Cs2SrMgAs2 [P-4m2] by r2SCAN+rVV10 => volume 35.3 Å^3/atom
Na2LiNp3Se6 [C2/m] by r2SCAN+rVV10 => zz component of the Na electric-field-gradient tensor in its principal axis system 0.03 ×10²¹ V/m², Na-site field-gradient asymmetry parameter 0.39, Na quadrupolar coupling constant CQ (absolute value) 0.076 MHz, highest zero-field quadrupole resonance frequency of the Na nuclei 0.039 MHz, zz component of the Li electric-field-gradient tensor in its principal axis system 0.00 ×10²¹ V/m²
TiRhZn6 [P-6m2] by r²SCAN => zz component of the Ti electric-field-gradient tensor in its principal axis system 3.53 ×10²¹ V/m², Ti-site field-gradient asymmetry parameter 0.00, Ti quadrupolar coupling constant CQ (absolute value) 21.1 MHz, highest zero-field quadrupole resonance frequency of the Ti nuclei 4.52 MHz, zz component of the Rh electric-field-gradient tensor in its principal axis system -0.92 ×10²¹ V/m², Rh-site field-gradient asymmetry parameter 0.00
YMg11 [I41/amd] by r²SCAN => width of the photon-energy range with hyperbolic dispersion 0.00 eV, average imaginary part of the interband relative permittivity (800–2500 nm) 77